Computed values

At the HSE06 on r2SCAN geometries level, an O atom (bonded to 2 In and 1 Zn; 1.82 Å from the defect) at interstitial H (charge -1; as a hydroxyl; nearest metals In at 2.5 Å, In at 2.5 Å, In at 2.7 Å, Zn at 2.8 Å and Zn at 2.8 Å) in amorphous InGaZnO4 (cooled at 3 K/ps) (remark: such values missed their lab check; a learned potential made the glass; it may ionize in a larger cell; metals trap two of the electrons, and in HSE06 such forms are almost never as stable as charge +1; includes a lasting rearrangement of the glass) shows a quadrupole coupling C_Q of ¹⁷O of 3.13 MHz.

According to r2SCAN+rVV10//rev-vdW-DF2, CH₂C(O)CHCHC(CC)CC* + O* → CH₂C(O)CHCC(CC)CC* + OH* on Ru(10-11) (remark: not checked against measurements) has a reaction energy (each species adsorbed separately) of 0.63 eV.

At the transition-state theory on rev-vdW-DF2//r2SCAN+rVV10 (no better than guessing on published processes) level, the initial uptake of ZrCl4 after the inhibitor butanethiol (100 Pa; a full layer wherever it stays) on clean TiN(100) vs. amorphous Si₃N₄ (4.3 NH₂/nm², 4.3 NH/nm²) (at 10 Pa precursor) (remark: this method missed its lab check on sticking probabilities; first steps on ideal surfaces, not a film's selectivity; one patch of a glass that a learned potential made; the limits are for a further step that takes 1 s or no time; the slab has a lower form; this approach missed its lab check on selectivity; uptake on Si3N4 may be too high; uptake on TiN(100) is rough) shows a lower limit of log10 of the uptake rate on TiN(100) over that on Si3N4 (150 °C) of -39.1, a lower limit of log10 of the uptake rate on TiN(100) over that on Si3N4 (250 °C) of -32.4, a lower limit of log10 of the uptake rate on TiN(100) over that on Si3N4 (350 °C) of -27.8, a upper limit of log10 of the uptake rate on TiN(100) over that on Si3N4 (150 °C) of -37.0, a upper limit of log10 of the uptake rate on TiN(100) over that on Si3N4 (250 °C) of -30.7 and a upper limit of log10 of the uptake rate on TiN(100) over that on Si3N4 (350 °C) of -26.4.

According to DFT (LDA), Ba-substituted perovskite SrTiO₃ (1 Ba on Sr sites per 4 formula units) ((111) film at +2% biaxial strain, space group Pm, pseudocubic axes a ≤ b ≤ c) (remark: not checked against measurements; for one orientation of the dopants; its symmetry isn't settled; omits the quantum motion that keeps real SrTiO3 non-polar; includes local shifts around the defects) has a mean polar displacement of Ti along a of 0.089 Å, a mean polar displacement of Ti along b of 0.072 Å and a mean polar displacement of Ti along c of 0.072 Å.

According to harmonic transition-state theory on r2SCAN+rVV10//rev-vdW-DF2, the surface reaction CH₃CH₂OH_ads → CH₃CH₂O_ads + H_ads on single-crystal Ir(111) (remark: the same calculation in rev-vdW-DF2 missed its lab check on barriers) has a log10 of the forward rate constant in s⁻¹ (200 °C) of 6.2, a log10 of the forward rate constant in s⁻¹ (300 °C) of 7.3, a log10 of the forward rate constant in s⁻¹ (400 °C) of 8.1, a log10 of the backward rate constant in s⁻¹ (300 °C, per site at unit coverages) of 6.9 and a log10 of the reaction probability per collision from the gas (300 °C) of -1.0.

According to rev-vdW-DF2 on r2SCAN+rVV10 geometries, one Ar atom in Si₂₈B₂₄N₅₄C₈H₁₀ model of amorphous SiBCN with 8 at.% hydrogen (remark: not checked against measurements; the glass is a bond-switching model; in some cells counted from a lower form of the glass) has a solution energy at the lowest site (from the free gas, negative if bound, median over 5 cells) of -0.27 eV.

At the HSE06 on r2SCAN+rVV10 geometries level, La/Al co-doped SrTiO₃ perovskite (2 La replacing Sr and 2 Al replacing Ti per 8 f.u.) (quasi-random site occupation (one cell), zero-stress geometry) (remark: not checked against measurements) shows an energy relative to 0.75 perovskite SrTiO3 + 0.25 perovskite LaAlO3 of 37.2 meV per formula unit.

At the transition-state theory on r2SCAN+rVV10 level, the etch step (*Ge)2(*GeH)GeH + CF2(g) → (*Ge)2GeH-CF2-*GeH (CF2 inserting into the Ge-Ge dimer bond) on (2×1)-reconstructed Ge(100) surface with each dimer atom capped by a single H (cell area 1.28 nm²) (remark: this method missed its lab check on barriers) shows a log10 of the rate of crossing the barrier in s⁻¹ (from the gas at 1 Torr, per free site, 25 °C) of -6.3, a log10 of the rate of crossing the barrier in s⁻¹ (from the gas at 1 Torr, per free site, 250 °C) of -3.0, a log10 of the rate of crossing the barrier in s⁻¹ (from the gas at 1 Torr, per free site, 600 °C) of -1.1, a log10 of the rate constant of crossing the barrier in s⁻¹ (from the adsorbed state, 25 °C) of 1.3 and a log10 of the rate constant of crossing the barrier in s⁻¹ (from the adsorbed state, 250 °C) of 5.5.

At the rev-vdW-DF2//r2SCAN+rVV10 level, the ligand transfer F* + GeCl4 → Cl* + GeFCl3, which hands Cl to a top Al atom (originally bonded to 3 O and 3 F) on fluorinated α-Al2O3(0001), with 15.3 F per nm² (1.37 nm² cell) (remark: not checked against measurements; a surface atom is also pulled from its site) shows a reaction energy (from the separated reactants to the adsorbed products, before desorption) of 2.04 eV.

According to HSE06 ΔSCF, an O atom (bonded to 3 Al at 1.77 to 2.00 Å; 2.2 Å from the defect's centre; 5.4 Å into the amorphous Al2O3 from the interface) at an O vacancy (charge +2; 5.1 Å into the amorphous Al2O3 from the interface) in a stack of amorphous InGaZnO₄ with an amorphous Al₂O₃ overlayer (remark: atoms' shifts narrowly missed their lab check; one small model of the interface; includes a wider rearrangement of the stack; the band offset between the layers probably has the wrong sign) has a core-level O 1s binding-energy shift (relative to the mean line inside the amorphous InGaZnO4 without the defect) of 1.61 eV.

According to r2SCAN + transition-state theory with r2SCAN vibrations, Ni₅Al₃ [No. 65] (0.2 at.% Ni excess, a < b) (remark: this method missed its lab check on diffusion in compounds; a lower path may exist; a lower form of the defect may exist) has a Arrhenius activation energy at 300 °C of the net-transport (not tracer) diffusivity of Al (along a) of 3.44 eV, a log10 of the net-transport (not tracer) diffusivity of Al in cm²/s at 100 °C (along a) of -48.9, a log10 of the net-transport (not tracer) diffusivity of Al in cm²/s at 300 °C (along a) of -32.8, a log10 of the net-transport (not tracer) diffusivity of Al in cm²/s at 400 °C (along a) of -28.3, a prefactor of the net-transport (not tracer) diffusivity of Al (along a) of 0.003 cm²/s and an activation volume of the net-transport (not tracer) diffusivity of Al (along a) of 0.82 atomic volumes.

At the DFT (r2SCAN) level, an O atom (bonded to 1 In, 2 Ga and 1 Zn; to 1 In and 2 Ga without the defect; 3.02 Å from the defect) at interstitial H (charge -1; as H on metal; nearest metals Zn at 1.7 Å, In at 1.9 Å, Ga at 2.9 Å, Zn at 3.4 Å and Zn at 3.5 Å) in amorphous In-Ga-Zn oxide (In:Ga:Zn = 1:1:2) (remark: such values missed their lab check; a learned potential made the glass; usually not the lowest form at this charge) shows a quadrupole coupling C_Q of ¹⁷O of 3.31 MHz and a field-gradient asymmetry η of 0.64.

According to PBE0-D3(BJ)/SMD//B3LYP-D4, the aqueous cleavage of the Ge-F bond of [GeF5-F]²⁻ by water (3 further explicit waters, in pure water, dissociative path) (remark: this method missed its lab check; the change with temperature is unreliable; continuum solvation is poor at so high a charge) has a log10 of the Eyring rate per bond in s⁻¹ (80 °C, in pure water) of -1.3 and a log10 of the Eyring rate per bond in s⁻¹ (160 °C, in pure water) of 0.0.

According to transition-state theory on optB88-vdW//r2SCAN+rVV10, the reaction C2H5S2* + H* → ethanedithiol at a full inhibitor layer of 1,2-ethanedithiol (bound by ethanedithiol + NH2* → C2H5S2* + NH3; 3.4 per nm²) on a-Si₃N₄ surface bearing 4.3 NH₂ groups and 4.3 NH groups per nm² (surface cell area 1.16 nm²) (remark: r2SCAN+rVV10 missed its lab check on layers' densities and losses; a lower path may exist; its edge-sharing tetrahedra may be unusually reactive; one patch of a glass that a learned potential made; the products lie above the transition state; the reference surface relaxed to a lower form; the slab has a lower form; with estimated vibrations) has a log10 of the rate constant of the forward reaction in s⁻¹ (250 °C) of -8.6.

According to DFT (r2SCAN), a copper atom occupying an aluminum lattice site (CuAl) in TiAl₃ [No. 139] (most stable of the symmetry-inequivalent sites) has a Bader charge of Cu of -1.19 e, a magnetic moment of Cu of 0.0 μB, a relaxation volume of -3.2 Å³, a shortest Cu-Al distance of 2.63 Å and a shortest Cu-Ti distance of 2.89 Å.

According to B2GP-PLYP-D3(BJ)//ωB97X-D3(BJ), the gas-phase dissociative electron attachment e⁻ + Sn(hmds) → Sn + hmds⁻ (hmds: bis(trimethylsilyl)amido) (remark: not checked against measurements; an atom's spin-orbit lowering may be too small) has a thermochemical threshold energy at 0 K of 0.81 eV.